DFT-PBEsol run on Cs2Pd3S4 [Fmmm] finished: bulk modulus K = 23 GPa
DFT-r2SCAN run on Ba2O2TeZn(112) slab [P4/mbm] finished: IP = 3.34 eV
DFT-r2SCAN run on NdAg2In [Fm-3m] finished: ΔE_f = -0.42 eV atom⁻¹
r²SCAN+rVV10 run on Pd3Ta2Te5 [Pnma] finished: V/N = 24.7 Å^3/atom